Q: What does r2SCAN+rVV10 give for tetragonal Mn2Au(110)/hexagonal copper(I) iodide (10-10) (remark: this method failed a lab check: work of separation)?
A: The work of separation is 0.945 J/m².

Task: estimate the r2SCAN+rVV10 result for bcc chromium(100)/cubic gadolinium oxide (110) (remark: this method failed a lab check: work of separation).
Answer: work of separation 1.49 J/m²

Task: estimate the r2SCAN+rVV10 result for Fm-3m Al(110) on C2/m CuAl(001), fit 4.
Answer: work of separation 2.57 J/m², shortest distance across 2.35 Å and contact potential -0.438 eV

Task: estimate the r2SCAN+rVV10 result for rock-salt lithium iodide (100)/hexagonal lithium phosphide (0001), fit 3.
Answer: work of separation 0.306 J/m², shortest distance across 2.42 Å and interface dipole 0.161 eV

Q: What does r2SCAN+rVV10 give for rhombohedral lanthanum aluminate (10-14)/tetragonal copper gallium sulfide (110), fit 2?
A: The work of separation is 1.34 J/m², the shortest distance across is 1.89 Å and the interface dipole is -1.31 eV.

Task: estimate the r2SCAN+rVV10 result for Pm-3m ThTe(110) on P21/m MoTe2(001).
Answer: work of separation 1.11 J/m², shortest distance across 3.14 Å and contact potential -2.13 eV

Q: What does r2SCAN+rVV10 give for Im-3m Nb(110) on P63/m Si3N4(10-10) (remark: this method failed a lab check: work of separation)?
A: The work of separation is 3.38 J/m².

Task: estimate the r2SCAN+rVV10 result for R-3m As(0001) on C2/m TaAs2(100), fit 3.
Answer: work of separation 1.17 J/m², shortest distance across 2.53 Å and contact potential -0.212 eV

Q: What does r2SCAN+rVV10 give for trigonal erbium oxyselenide (0001)/A-type neodymium oxide (0001)?
A: The work of separation is 2.63 J/m², the shortest distance across is 2.23 Å and the interface dipole is 0.473 eV.

Task: estimate the r2SCAN+rVV10 result for cubic gallium antimonide (111)A/hexagonal tungsten disulfide (0001).
Answer: work of separation 0.338 J/m², shortest distance across 3.33 Å and interface dipole -0.295 eV

Task: estimate the r2SCAN+rVV10 result for tantalum nitride (10-10) (P-6m2)/Heusler Co2MnGe(100).
Answer: work of separation 3.52 J/m², shortest distance across 1.85 Å and contact potential 1.23 eV

Task: estimate the r2SCAN+rVV10 result for P21/m HfSe3(001) on R-3c Al2O3(01-12).
Answer: work of separation 0.425 J/m², shortest distance across 3.03 Å and interface dipole -0.415 eV